Computed values

an O vacancy near the interface of GeO2 on Ge(110), 5.2 Å into the amorphous GeO2 from interface 1, at a site bonded to 2 Ge / DFT-r2SCAN (remark: one site in one model; one charge is only metastable; the same calculation in HSE06 missed its lab check) / thermodynamic transition level ε(+2/+1) relative to the Ge valence band maximum: -0.56 eV / thermodynamic transition level ε(+2/0) relative to the Ge valence band maximum: -1.20 eV / thermodynamic transition level ε(+1/0) relative to the Ge valence band maximum: -1.85 eV
amorphous indium gallium oxide (3:1 In:Ga) with one O replaced by Cl, 3-fold O site, pre-defect distances 1.84/1.88 Å to Ga and 2.18 Å to In / HSE06 (relaxed in HSE06) (remark: a learned potential made the glass; not checked against measurements; one site in one model) / Fermi level, counted upwards from the conduction band minimum, at which the ion takes two electrons and parts into a neutral O vacancy and a distant ion (charge +1): 0.65 eV
β-Si3N4(0001) with a NH2 coverage of 6.0 nm⁻² and a NH coverage of 6.0 nm⁻², etch step (*N)2(*NH)Si(NH2) + HF(g) → (*N)(*NH)SiF(NH2) + *NH (HF breaking the Si-N back bond (to *N)), in-plane supercell area: 1.50 nm2 / r²SCAN+rVV10 (remark: not checked against measurements) / reaction energy from the separated reactants to the product: -0.11 eV / reaction energy relative to the separated reactants, at the most favorable site found: -0.41 eV
monoclinic HfO2 (No. 14), Ag_i, +2 charge state, S = 1/2, near-Ci symmetry / r²SCAN on HSE06 geometries / integrated spin density summed over all Ag sites: 0.38 electrons / integrated spin density summed over all Hf sites: -0.02 electrons / integrated spin density summed over all O sites: 0.64 electrons
the aqueous cleavage of the Si-Sn bond of SiH2(OH)-SnH3 (a cluster model of SiGeSn) by HF2⁻, 3 further explicit waters, etchant at 1 mol/L, associative path / ωB97M-V/C-PCM//B3LYP-D4 (remark: this method missed its lab check; rough, as its top isn't a saddle) / Δ‡G at 25 °C (greatest increase from the reactants or any preceding local minimum): 41.6 kJ/mol / common logarithm of the transition-state theory (TST) rate per bond per second in 1 molar etchant at 25 °C: 5.5
phosphorus substituting for nitrogen at the 180-degree domain wall on (21-30) in wurtzite GaN, IDB* model, kink interval 2½ cells, step mechanism: kink motion, charge: 0, wall area per defect: 87 Å² / r²SCAN+rVV10 (remark: not checked against measurements) / energy barrier for the domain wall to step through the defect in the easier direction: 0.981 eV / activation energy for the domain wall to step through the defect (harder direction): 0.988 eV / Ea for domain-wall motion past the defect (overall, easy direction): 1.284 eV / overall DW propagation barrier across the defect site (harder direction): 1.315 eV / domain-wall propagation barrier in the absence of the defect, at equal wall area: 1.138 eV
cubic ZrC (No. 225), vacancy-assisted antimony migration, replacing carbon, with a carbon-site vacancy as its partner / DFT-r2SCAN / Bader charge on Sb at the saddle point: -0.58 e / magnetic moment of Sb at the transition state: 0 Bohr magnetons / transition-state relaxation volume: 30.0 Å^3 / shortest Sb-C interatomic distance at the saddle point: 2.12 Å / shortest Sb-Zr interatomic distance at the saddle point: 2.62 Å
RuSi (Pm-3m), in shear on (112) along [-1-11], other stresses relaxed / DFT-r2SCAN (remark: past the first instability in r2SCAN) / min. Ru-Ru distance at max. stress (neighbors defined at zero strain): 2.81 Å / d_max(Ru–Ru) at peak stress over the neighbour pairs of the undeformed lattice: 3.23 Å / min. Si-Si distance at max. stress (neighbors defined at zero strain): 2.81 Å / d_max(Si–Si) at peak stress over the neighbour pairs of the undeformed lattice: 3.23 Å / d_min(Ru–Si) at peak stress (neighbor pairs of the unstrained lattice): 2.43 Å / max. Ru-Si interatomic distance at max. stress (zero-strain neighbor list): 2.66 Å
α-Al2O3 (R-3c), Tc on Al's site, charge 0, spin 1, about C1 symmetry, nucleus: Al with 6 O at 1.85 to 1.98 Å, 3.51 Å from the atom with the most spin / r²SCAN on HSE06 geometries (remark: the isotropic part lacks core polarization) / ²⁷Al Fermi contact coupling A_iso: 6.12 MHz / b(²⁷Al) = (A∥ − A_iso)/2: 0.78 MHz
hexagonal La2O3 (P-3m1), N on O's site next to a vacancy of La, charge +2, at a 4-fold site of O, C1 symmetry, local vibrational mode: the 3rd highest of 3 / DFT-r2SCAN (remark: its lab check passed, but had no case like this) / harmonic wavenumber shift Δν for ¹⁵N-for-¹⁴N substitution at the defect's nitrogen atom: -5.4 cm⁻¹
α-cristobalite SiO2 cut along the (101) plane and hydroxylated to 4.9 Q³ Si–OH groups per nm², etch step (*O)3SiF + HCl(g) + NH3(g) → (*O)2SiClF + *OH + NH3(g) (HCl breaking the Si-O back bond, with NH3 as the proton's relay), lateral cell size: 1.63 nm² / RPBE//r²SCAN+rVV10 (remark: not checked against measurements; a proton is already shared or passed in the adsorbed state) / combined adsorption energy E_ads of both molecules in the pre-reaction complex (negative if favourable): -1.09 eV
wurtzite Zn0.67Mg0.33O with Be on 4.17% of the cation sites, stress-free, one quasi-random Zn30Mg16Be2O48 cell, single domain / r²SCAN+rVV10 / clamped-ion piezoelectric constant e33: -0.48 C m⁻² / internal-strain part of the piezoelectric stress constant e33: 1.92 C m⁻² / frozen-ion elastic constant C33: 300 GPa
CH4 on OH-terminated Si(111), all top-layer Si dangling bonds capped by OH, coverage 0.87 × 10¹⁴ cm⁻², molecular state / r²SCAN+rVV10 (remark: an idealized termination) / total Bader charge summed over the adsorbate atoms, net of nuclear charge: 0.01 e / VL shift upon adsorption: -0.03 eV
the reaction SiH3CH3* → CH3* + SiH3* on Ni/Si-terminated NiSi(111) precovered with 2.6 Si per nm², 1.16 nm² cell / r²SCAN+rVV10//rev-vdW-DF2 (remark: not checked against measurements) / reaction energy at infinite separation of the adsorbed species: -0.94 eV
amorphous indium gallium zinc oxide with an atomic ratio of In:Ga:Zn = 3:2:1, O atom (bonded to 1 In and 2 Ga; 3.12 Å from the defect) at interstitial H (charge +1; as a hydroxyl; nearest metals Ga at 2.5 Å, In at 2.7 Å, Zn at 2.8 Å, Ga at 3.1 Å and In at 3.1 Å) / DFT-r2SCAN (remark: such values missed their lab check; a learned potential made the glass; includes a lasting rearrangement of the glass) / oxygen-17 quadrupolar coupling C_Q: 3.83 MHz / quadrupolar asymmetry: 0.79
gas-phase insertion pathway from NiCl2 + SiHCl to Ni(SiHCl2)Cl / collision theory for hard spheres 5 Å across (remark: not checked against measurements; no saddle was found, and the real rate may be far lower; needs a change of spin, so may be far slower; may be far slower at low pressure) / upper limit on log10 of the high-pressure limiting rate coefficient in cm³ molecule⁻¹ s⁻¹ for the triplet channel at 100 °C: -9.5 / upper limit on log10 of the high-pressure limiting rate coefficient in cm³ molecule⁻¹ s⁻¹ for the triplet channel at 200 °C: -9.4 / upper limit on log10 of the high-pressure limiting rate coefficient in cm³ molecule⁻¹ s⁻¹ for the triplet channel at 300 °C: -9.4 / upper limit on log10 of the high-pressure limiting rate coefficient in cm³ molecule⁻¹ s⁻¹ for the triplet channel at 400 °C: -9.3
cleavage of iodine from surface-bound SiCl3I, with SiCl3 and I both staying adsorbed, on Mo5Si3(110) terminated by silicon / r²SCAN+rVV10//rev-vdW-DF2 (remark: not checked against measurements) / reaction energy at infinite separation of the adsorbed species: -1.88 eV
gaseous Ti(NHMe)(NMe2)3, name: tris(dimethylamido)(methylamido)titanium / binary-encounter-Bethe (BEB) theory on Hartree-Fock orbitals with an ωB97M-V threshold (remark: not checked against measurements) / total cross section for ionization by electron impact at 8 eV: 0.0983 Å² / total cross section for ionization by electron impact at 10 eV: 0.770 Å² / total cross section for ionization by electron impact at 12 eV: 1.97 Å² / total cross section for ionization by electron impact at 15 eV: 4.51 Å² / total cross section for ionization by electron impact at 20 eV: 11.1 Å² / total cross section for ionization by electron impact at 30 eV: 21.2 Å²
amorphous indium-gallium oxide (1:2 In:Ga), O atom (neighbours Ga at 1.81 Å (which has 4 O), In at 2.08 Å (5 O), In at 2.26 Å (5 O); 2.54 Å from the defect) at an O vacancy (charge 0; the missing O was bonded to 2 In and 1 Ga; nearest metals Ga at 1.5 Å, In at 1.8 Å, In at 2.3 Å, Ga at 3.4 Å and Ga at 3.4 Å), broadened by 1 eV, energy scale aligned to the experimental peak of ZnO / r²SCAN with a full core hole (remark: such values missed their lab check; a learned potential made the glass) / O K-edge onset energy (σ = 0.25 Mb): 530.94 eV / normalized first moment of the O K-edge XAS spectrum over 528–548 eV: 538.18 eV / position of the 1st of 3 absorption peaks at the O K edge: 534.1 eV / hν at the 2nd of 3 O K-edge absorption maxima: 536.6 eV / O K-edge photoabsorption peak location (no. 3 of 3): 540.7 eV
rutile GeO2 (P42/mnm), Pd on Ge's site, net spin 0 μB at charge 0 and 1 μB at charge -1 / HISS (remark: such barriers missed their lab check, and real ones can be far lower) / Marcus-theory energy barrier to electron capture, initial charge 0: 0.07 eV / hole capture barrier Eb (classical, CCD, initial charge state q = -1): 1.12 eV / Marcus activation energy for hole capture by the defect in charge state -1: 0.89 eV
zinc substituting for hafnium near the interface of amorphous HfO2 on amorphous InGa3Zn2O8, distance to interface 2 = 0.9 Å, in a-HfO2, O coordination number 6 / HISS (remark: one site in one model; a metastable level in HSE06; involves a charge at which the stack's own anions bond to each other; the same calculation in HSE06 missed its lab check) / (0/-1) charge transition level above the VBM of amorphous InGa3Zn2O8: 2.71 eV
amorphous indium gallium zinc oxide with an atomic ratio of In:Ga:Zn = 4:1:1, O atom (bonded to 3 In and 1 Ga; 2.84 Å from the defect) at an O vacancy holding one H (charge -1; as H on metal; the missing O was bonded to 3 In; nearest metals In at 1.4 Å, In at 2.2 Å, In at 2.6 Å, In at 3.6 Å and Ga at 3.8 Å) / HSE06 on r²SCAN geometries (remark: such values missed their lab check; a learned potential made the glass; metals trap two of the electrons, and in HSE06 such forms are almost never as stable as charge +1; includes a lasting rearrangement of the glass) / oxygen-17 quadrupolar coupling C_Q: 2.39 MHz
GeTe (R3m), polar rhombohedral structure, in tension along [10-1-1], other stresses relaxed / DFT-r2SCAN (remark: not checked against measurements; the functionals may not fail in the same way) / engineering strain at the peak of the tensile stress–strain curve: 8.8 %
the reactant complex of the gas-phase ligand exchange WH2Cp2 + BCl3 → WHCp2Cl + BHCl2, singlet / PW6B95-D3(BJ)//ωB97X-D3(BJ) (remark: not checked against measurements) / ΔH_298 with respect to the isolated reactants: -41.0 kJ/mol
isolated slab with 6 metal-atom layers built from bulk ferroelectric Pca21 Hf0.5Zr0.5O2 in the (100) orientation, polar axis c, Hf and Zr in alternate planes, 1×2 cell, bare, doped with 1 N for O and 1 F for O per 51 Å² cell, dopants in the second cation layer at the face with the lower vacuum level before doping / one-shot HSE06 on r²SCAN+rVV10 orbitals and geometries (remark: not checked against measurements; the doped film is only metastable; the k-mesh can miss a band edge) / ionization potential, face with the higher vacuum level before doping: 8.36 eV / surface ionization energy, face with the lower undoped-film vacuum level: 7.79 eV / electron affinity on the side that had the higher vacuum level in the undoped film: 3.56 eV / electron affinity at the face with the lower vacuum level before doping: 3.00 eV / computed Eg (counting any surface states): 4.79 eV
orthorhombic MoO3, B_Mo, chemical potentials referenced to the elemental phases / rev-vdW-DF2 with HSE06 band edges (remark: not checked against measurements) / defect formation energy E^f for a mid-gap Fermi level: 3.82 eV / ground-state defect charge for EF − EV = Eg/2: 1 e
reaction Ru(PhEt)(chd)* → Ru(cyclo[CH2CHCHCHCHCH])(PhEt)* + H* on Ru(10-15) precovered with 1.2 PhEt per nm², 1.69 nm² cell, PhEt: ethylbenzene, chd: 1,3-cyclohexadiene / harmonic transition-state theory on optB88-vdW//rev-vdW-DF2 (remark: the same calculation in rev-vdW-DF2 missed its lab check on clean surfaces' barriers; an adsorbate's ring lies on the surface, and has nearly left its metal; may be too fast, as any rise to the separated fragments isn't counted) / log10 k_fwd (s⁻¹) at 200 °C: 9.2 / log10 k_fwd (s⁻¹) at 300 °C: 9.9 / log10 k_fwd (s⁻¹) at 400 °C: 10.4
otherwise clean Si(001)-2×1 with one Ge atom in the nearest top site of the same kind that isn't bonded to the site, reaction SiH2Cl* → SiH2* + Cl* (decomposition of an adsorbed fragment; the group's Cl moves to a surface Si atom that is three or more bonds from its site, and its Si atom bonds to a surface Si atom that is two bonds from its site) at the two atoms of one dimer (Si-SiH2Cl and Si-Cl), 2.36 nm² simulation cell / rev-vdW-DF2//r²SCAN+rVV10 (remark: not checked against measurements; the reference surface relaxed to a lower form) / reaction energy for forming the product at the most favorable site found: -0.69 eV
H-transfer step from adsorbed CCH2CHCCCHCHC to the Ir(100) surface, CCH2CHCCCHCHC* → CCHCHCCCHCHC* + H* / r²SCAN+rVV10//rev-vdW-DF2 (remark: not checked against measurements) / reaction energy at infinite separation of the adsorbed species: -0.28 eV
AlN, (Mg_Al–Ge_Al) defect complex, charge -1, spin 1/2, about C1 symmetry, nucleus: Ge with 4 N at 1.90 to 2.00 Å, part of the defect and with the most spin / PBEsol on HSE06 geometries (remark: this charge is never the stable one; the isotropic part lacks core polarization) / isotropic ⁷³Ge hyperfine constant: -473 MHz / b(⁷³Ge) (hyperfine tensor with A∥ = a + 2b): -6.14 MHz
bare Al(111), reaction Co(C5H5)(CO)* → Co(C5H5)* + CO* (further dissociation; following CoCp(CO)2 → Co(C5H5)(CO)* + CO*; the grafted Co is bonded to three Al of the surface), 1.10 nm² cell / r²SCAN+rVV10 (remark: not checked against measurements) / barrier height: 0.62 eV / reverse reaction barrier: 0.20 eV
cubic NiSi2 (No. 225), Sn_Ni / DFT-r2SCAN (remark: not checked against measurements) / solution energy of Sn relative to bulk Sn and bulk Ni: 5.75 eV